Simulation summary

formula & space group & functional & result \\
\hline
tetragonal NiRhP & P4/nmm, No. 129 & r2SCAN meta-GGA & rms displacement along one axis at 0 K (Ni) 0.039 Å; rms displacement along one axis at 0 K (Rh) 0.036 Å; rms displacement along one axis at 0 K (P) 0.044 Å \\
trigonal YScTeO₆ & P-31c, No. 163 & r2SCAN meta-GGA & rms displacement along one axis at 0 K (Y) 0.036 Å; rms displacement along one axis at 0 K (Sc) 0.041 Å; rms displacement along one axis at 0 K (Te) 0.028 Å; rms displacement along one axis at 0 K (O) 0.055 Å \\
monoclinic Ba₄Ga₂O₇ & P2₁/c, No. 14 & r2SCAN meta-GGA & rms displacement along one axis at 0 K (Ba) 0.040 Å; rms displacement along one axis at 0 K (Ga) 0.038 Å; rms displacement along one axis at 0 K (O) 0.068 Å \\
high-pressure rhombohedral KClO₃ & - & r2SCAN meta-GGA & rms displacement along one axis at 0 K (K) 0.067 Å; rms displacement along one axis at 0 K (Cl) 0.053 Å; rms displacement along one axis at 0 K (O) 0.079 Å \\